{"compound": "trigonal HfTaCN", "space_group": "P-3m1", "method": "r2SCAN", "calculated density [g cm⁻³]": 13.73, "cohesive energy (E_coh) [eV per atom]": 7.85, "DOS at the Fermi level [per eV per atom]": 0.16}
{"compound": "tetragonal TaAu3", "space_group": "I4/mmm", "method": "r2SCAN+rVV10", "calculated density [g cm⁻³]": 18.80, "energy relative to the most stable decomposition products [meV per atom]": 99, "cohesive energy (E_coh) [eV per atom]": 4.85, "DOS at the Fermi level [per eV per atom]": 0.35}
{"compound": "tetragonal CoNiBe2", "space_group": "P4/mmm", "method": "r2SCAN+rVV10", "calculated density [g cm⁻³]": 6.63, "energy relative to the most stable decomposition products [meV per atom]": 1, "cohesive energy (E_coh) [eV per atom]": 4.76, "DOS at the Fermi level [per eV per atom]": 0.39}
{"compound": "triclinic La3CI6", "space_group": "P-1", "method": "r2SCAN", "calculated density [g cm⁻³]": 4.79, "energy relative to the most stable decomposition products [meV per atom]": 30, "cohesive energy (E_coh) [eV per atom]": 4.26}
{"compound": "monoclinic NiPd2P4S2", "space_group": "P21/c", "method": "r2SCAN+rVV10", "calculated density [g cm⁻³]": 5.00, "energy relative to the most stable decomposition products [meV per atom]": 23, "cohesive energy (E_coh) [eV per atom]": 4.26}
{"compound": "monoclinic AgP3Se6", "space_group": "C2", "method": "r2SCAN+rVV10", "calculated density [g cm⁻³]": 4.69, "energy relative to the most stable decomposition products [meV per atom]": 14, "cohesive energy (E_coh) [eV per atom]": 3.08}
{"compound": "HfTiNb4S18", "space_group": "Pm", "method": "vdW-DF-cx", "calculated density [g cm⁻³]": 4.54, "energy relative to the most stable decomposition products [meV per atom]": 25, "DOS at the Fermi level [per eV per atom]": 0.23}
{"compound": "tetragonal LiFeAs", "space_group": "I-4m2", "method": "r2SCAN", "calculated density [g cm⁻³]": 4.66, "energy relative to the most stable decomposition products [meV per atom]": 201, "cohesive energy (E_coh) [eV per atom]": 3.33, "DOS at the Fermi level [per eV per atom]": 0.42}
{"compound": "monoclinic ScGaAlN3", "space_group": "Cc", "method": "r2SCAN", "calculated density [g cm⁻³]": 4.27, "energy relative to the most stable decomposition products [meV per atom]": 127, "cohesive energy (E_coh) [eV per atom]": 5.50}
{"compound": "Li2MgSc4Ge2Si6O24", "space_group": "P-1", "method": "r2SCAN", "calculated density [g cm⁻³]": 3.24, "energy relative to the most stable decomposition products [meV per atom]": 39, "cohesive energy (E_coh) [eV per atom]": 6.20}
{"compound": "Ba2CeTcO6", "space_group": "Fm-3m", "method": "PBEsol", "calculated density [g cm⁻³]": 6.81, "energy relative to the most stable decomposition products [meV per atom]": 6}
{"compound": "HgTe5", "space_group": "P3221", "method": "r2SCAN+rVV10", "calculated density [g cm⁻³]": 6.99, "energy relative to the most stable decomposition products [meV per atom]": 10, "cohesive energy (E_coh) [eV per atom]": 2.25}